Computed values

## Zr₆SiSb₂ (space group P-62m), (10-10) surface, 6.5 Å film
r2SCAN+SOC results
DOS within ~0.2 eV of EF: 0.958 states/eV per atom

## Fe₃Pt₄Ni₅ (space group P-4m2), Cᵢ⁰, 48-atom cell, from the pure elements
PET-OMat-S (machine-learned potential) results
formation energy E_f: 1.2 eV

## TaW₂MoP₄ (space group P-6m2), (11-20) surface, 6.5 Å film
HISS results
electron work function: 4.6 eV

## Li2Ba2ZrS5 (space group C2/m), (010) surface, 8.0 Å film
DFT-PBEsol results
E_vac − E_VBM: 4.8 eV

## AuSn₄Sb₂ (space group C2/m)
PET-OMAD-S (machine-learned potential) results
heat of formation: 0.0 eV atom⁻¹

## CdSn₅Te₅S (space group Cm)
BEEF-vdW results
remark: doubtful: it includes the strain energy of another functional's geometry
mixing energy relative to CdSn₅Te₆ and CdSn₅S₆ in the C2/m structure: 3.837 meV atom⁻¹

## ordered Ge₀.₇₅Si₀.₂₅O₂ (space group C2), Si_Ge⁰ (site 1 of 2), 24-atom cell, from the pure elements
DFT (r2SCAN) results
formation energy E_f: -3.7 eV

## Be₂PN₃ (space group Cmc2₁), Sn_P, 1 in 6
r2SCAN+D3(BJ) results
remark: doubtful
total magnetic moment per cell: 0.333 μB
largest local spin magnetic moment μ_spin: 0.045 μB

## niobium diarsenide (NbAs₂) (space group C2/m), Al_As (8-fold site), 1 in 24
DFT (r2SCAN) results
remark: doubtful
substitution energy: 1.8 eV

## AuZn₅ (space group P-62m), (10-10) surface, 4.1 Å film
DFT (r2SCAN) results
electron work function: 4.1 eV

## Ruddlesden-Popper Sr₃Fe₂O₆, (101) surface, 3.7 Å film
hybrid DFT (HSE06) results
remark: not the ground state
largest local spin magnetic moment μ_spin: 3.890 μB

## Sc₂S (space group P6₃/mmc), (10-10) surface, 5.9 Å film
HSEsol results
DOS within ~0.2 eV of EF: 0.714 states/eV per atom

## MgZn₂O₃ (space group P-3m1), (10-10) surface, 10.4 Å film
DFT (r2SCAN) results
electron affinity: 5.0 eV

## Zr₂Ti₃NbN₆ (space group P3m1), Nb_Ti⁰ (site 3 of 3), 48-atom cell, from the pure elements
DFT-PBEsol results
formation energy E_f: 1.3 eV

## D03 trimanganese silicide, Ag_Mn (next to 4 Mn and 4 Si), 1 in 24
DFT-PBEsol results
remark: doubtful
DOS within ~0.4 eV of EF: 0.885 states/eV per atom
spin polarization near the Fermi level: 57.42 %
total magnetic moment per cell: 12.32 μB
largest local spin magnetic moment μ_spin: 2.269 μB

## ordered Cd₀.₂Zn₀.₈Se₀.₆Te₀.₄ (space group Imm2), (010) surface, 4.2 Å film
hybrid DFT (HSE06) results
E_vac − E_VBM: 5.6 eV

## Cs2NaGaF6 (space group R-3m), Sr substituting for Cs (19-fold site), 1 in 8
DFT-PBEsol results
remark: doubtful: two programs disagree under PBEsol
largest local spin magnetic moment μ_spin: 0.228 μB

## Ga4BAs4Sb (space group R3m), (11-20) surface, 7.9 Å film
DFT-PBEsol results
electron affinity: 4.2 eV

## θ-MnN (space group I4/mmm), Mg substituting for Mn, 1 in 16
DFT (r2SCAN) results
DOS within ~0.4 eV of EF: 0.284 states/eV per atom
spin polarization near the Fermi level: 4.36 %
total magnetic moment per cell: 4.434 μB
largest local spin magnetic moment μ_spin: 3.466 μB

## Pt4Ni3Ga (space group I4/mmm)
DFT (r2SCAN) results
remark: doubtful
lowest optical-branch frequency at the BZ center (negative for an imaginary mode): -127.3 cm^-1

## Ga₆N₄PAs (space group P3m1), Sn_Ga (site 5 of 6), 1 in 18
r2SCAN-L results
remark: doubtful: it includes the strain energy of another functional's geometry
substitution energy: 1.6 eV

## Fe₂Co₂Ge (space group R-3m)
r2SCAN+rVV10 results
DOS within ~0.2 eV of EF: 0.474 states/eV per atom
spin polarization near the Fermi level: -27.92 %
largest local spin magnetic moment μ_spin: 2.877 μB

## Fe6GaAl (space group P4/mmm), Ni substituting for Fe (next to 4 Al and 8 Fe), 4.17% Ni
DFT-PBEsol results
DOS within ~0.4 eV of EF: 0.729 states/eV per atom
spin polarization near the Fermi level: -21.21 %
total magnetic moment per cell: 52.42 μB
largest local spin magnetic moment μ_spin: 2.354 μB

## MnPt2Se6, As substituting for Se (next to 1 Mn and 2 Pt) in a sheet, 1 in 18
DFT (r2SCAN) results
remark: doubtful: the moment doesn't fit the electron count, so bands are partly filled on this k-mesh
total magnetic moment per cell: 8.5 μB
largest local spin magnetic moment μ_spin: 3.434 μB